Calculated properties

We ran r2SCAN meta-GGA on hexagonal Sn3GaHf5 in P6_3/mcm and found that its product of resistivity and electron mean free path along the least favourable axis is 28.9 ×10⁻¹⁶ Ω m².
We ran r2SCAN meta-GGA on monoclinic NiCo5 in C2/m and found that its electric field gradient Vzz at Ni is 0.82 ×10²¹ V/m², its (Vxx − Vyy)/Vzz at the Ni site is 0.69, its absolute value of the nuclear quadrupole coupling constant of nickel is 3.23 MHz and its highest ν_NQR(Ni) is 1.74 MHz.
When orthorhombic GaAu3Zr2 in Fmmm is calculated with r2SCAN meta-GGA, the average atomic basin volume of zirconium from Bader analysis is 14.5 Å^3, the average atomic basin volume of gold from Bader analysis is 21.8 Å^3 and the average atomic basin volume of gallium from Bader analysis is 15.2 Å^3.
We ran r2SCAN meta-GGA on Bi2NbO5F in Pca21 and found that its distance to the convex hull is 0.0 meV atom⁻¹, its E_coh is 5.08 eV atom⁻¹, its theoretical density is 8.26 g/cm³ and its DFT+SOC formation energy is -2.078 eV atom⁻¹.
We ran r2SCAN+rVV10 on orthorhombic Ta4CrSe4 in Pbam and found that its shear modulus is 23.3 GPa, its elastic modulus is 57.7 GPa, its transverse contraction ratio is 0.24, its theoretical density is 8.99 g/cm³, its bulk modulus is 23.3 GPa and its universal elastic anisotropy index is 5.8.
We ran r2SCAN meta-GGA on Ti3NbAl2 in P-3m1 and found that its total magnetic moment per atom is 0.02 μB per atom.
We ran r2SCAN+U+rVV10 on KNiScCl6 in P312 and found that its formation energy from the elements is -1.93 eV atom⁻¹.
We ran r2SCAN meta-GGA on ThCr2Si2-type SrCo2Si2 in I4/mmm and found that its mean interband ε″ (800–2500 nm) is 21.